At the r2SCAN+rVV10 level, the (11-1) surface of Zn2Si2As3P (space group C2) shows a χ (semilocal DFT) of 3.97 eV and an ionization potential (semilocal DFT) of 5.29 eV.
According to r2SCAN+rVV10, Rb$_2$Cu$_2$SnTe$_4$ (space group No. 72) has a volume per atom of 32.2 A^3/atom.
According to r2SCAN meta-GGA, the (041) surface of Dy2Au3Ga5 (space group Cmc21) has a surface energy σ of 1.14 J m-2.
At the HSE06+D3 level, beta-GaO(OH) shows a calculated bandgap of 5.42 eV. Experiment gives GaO(OH) (α, Pnma) an optical gap of 5.27 eV (direct allowed transition, sol-gel dip-coated film on quartz, UV-VIS absorption).
According to r2SCAN meta-GGA, a Li$_2$ZnSnS$_4$(010) slab (space group No. 7) has a VBM depth below vacuum of 6.50 eV.
According to the study of a defect in HSE06 (with r2SCAN's lattice and size correction), Co$_{\mathrm{Al}}$ in Rh2O3(II)-type Al$_2$O$_3$ has a HSE06 donor ionization energy of 6.53 eV, an acceptor transition level of the defect above the valence band maximum (HSE06) of 2.84 eV and a deepest defect transition level measured from the nearer of the VBM and CBM (HSE06) of 2.84 eV.
According to r2SCAN meta-GGA, KPd5As3 (space group Cmcm) has a shear modulus μ of 36 GPa and a modulus of elasticity of 95 GPa.
According to RPBE, an AlB2-type MnB$_2$(0001) slab (space group No. 191) (slab: large) has a RPBE-calculated hydrogen adsorption energy ΔE_H* of -0.52 eV, a RPBE-calculated nitrogen adsorption energy ΔE_N* of -0.14 eV and a RPBE adsorption energy difference E$_{ads}$(H) − E$_{ads}$(N) of -0.377 eV.
At the r2SCAN meta-GGA level, the (101) surface of ScZnGa2 (space group P4/mmm) shows a surface energy σ of 1.40 J m-2.
According to r2SCAN+rVV10, K$_2$GeTe$_4$ (space group No. 14) has a ΔH$_f$ of -0.66 eV/atom.
At the r2SCAN+rVV10 level, Ca$_5$Pt$_3$ (space group No. 140) shows a magnetic moment per atom of 0.00 μ_B/atom.
According to HSE06 hybrid DFT, Na$_2$Mg$_2$C$_{12}$O$_{12}$·2H$_2$O (space group No. 14) has a calculated bandgap of 4.66 eV.
According to r2SCAN meta-GGA, neutral V$_{\mathrm{O}}$ in BaMn$_2$O$_3$ (space group No. 71) has a net magnetic moment of the vacancy supercell relative to the pristine supercell of 0.00 Bohr magnetons.
At the a search for surface states (r2SCAN+rVV10) level, Ag$_2$HgGeTe$_3$S (space group No. 8) (remark: may differ on a face or cut of like energy; a learned potential puts a cut that couldn't be used 0.10 J/m² lower; a narrow gap among heavy atoms, without spin-orbit coupling) shows a calculated extent of unoccupied surface states into the band gap of 0.00 eV, a calculated extension of filled surface states into the gap from the valence band edge of 0.00 eV and a calculated combined extension of occupied and unoccupied surface states into the gap of 0.00 eV.
According to r2SCAN meta-GGA, Zr$_2$ZnGa$_2$ (space group No. 127) has a bulk modulus B of 118 GPa.
At the r2SCAN+D4 level, Th4C3 (space group R-3m) (remark: the magnetic order is undecided) shows a maximum magnetic moment on an individual atom of 0.09 Bohr magnetons, a saturation magnetization of 0.04 T and a modulus of the electron spin polarization P(E$_F$) of 28 %.
According to r2SCANh, hexagonal antiperovskite Ba$_3$SbN (space group No. 194) has a magnetic moment per atom of 0.00 μ_B/atom.
At the r2SCAN meta-GGA level, Pr$_2$Ni$_2$In (space group No. 127) shows a bulk modulus B of 74 GPa.
According to r2SCAN+rVV10, In$_2$BiTe (space group No. 123) has a bulk modulus B of 51 GPa.
At the r2SCAN meta-GGA level, Fe$_5$B$_2$ (space group No. 65) shows a theoretical density of 7.36 g/cm3, an energy relative to competing phases of 22 meV/atom, an energy of cohesion of 5.28 eV/atom and an electronic DOS g(E$_F$) of 0.35 per eV per atom.
At the r2SCAN+rVV10 level, Ga$_2$SiTe (space group No. 115) shows a theoretical density of 4.82 g/cm3, an energy relative to competing phases of 40 meV/atom and an energy of cohesion of 3.51 eV/atom.
According to an optimally tuned hybrid (PBE-based), wurtzite MgSe has a tuned short-range exact-exchange mixing parameter of 43.5 % and a Wannier function spread (tuning orbital) of 2.18 Å².
According to HSE06 with spin-orbit coupling, InTaS$_2$ (space group No. 187) has a calculated bandgap of 0.00 eV.
At the r2SCAN meta-GGA level, Au5Al4 (space group Immm) shows a bulk modulus B of 127 GPa.
According to r2SCAN meta-GGA, ilmenite-type MgGeO$_3$ (space group No. 148) has a magnetic moment per atom of 0.00 μ_B/atom.
At the the study of adsorption in the RPA (on RPBE's orbitals and r2SCAN's structures) level, a MgHfO$_3$(0001) slab (space group No. 148) (sites: 1) shows a RPA adsorption energy of F of 2.16 eV.
According to r2SCAN meta-GGA, Ir$_2$Pt (space group No. 164) has a magnetic moment per atom of 0.00 μ_B/atom.
At the the study of a defect (r2SCAN+rVV10, against HSE06's band edges) level, Zn on Sb's site in Sb2Te3 (space group R-3m) shows a defect formation energy at mid-gap under the most favorable growth conditions of 0.20 eV and a mid-gap defect formation energy minimised over sites and allowed chemical potentials of 0.20 eV.
At the HSE06 hybrid DFT level, calcite-type GaBO$_3$ shows a calculated bandgap of 6.24 eV.
According to r2SCAN meta-GGA, Sr$_7$Pb$_3$N$_2$ (space group No. 65) has a shear modulus μ of 30 GPa and a modulus of elasticity of 71 GPa.
According to PET-MAD, by classical dynamics at 300 K, ZrNbSi (space group No. 62) (temperature: 1600) has a linear thermal expansivity at 300 K by molecular dynamics using a universal machine-learned force field of 7.2 ppm/K.
At the an estimate of Ce³⁺'s light (r2SCAN+U ΔSCF and a learned potential's force constants, scaled to measurement) level, Ba$_5$Sc$_6$O$_{14}$ (space group No. 36) shows an estimated photon energy of 5d → 4f emission from trivalent cerium of 2.62 eV.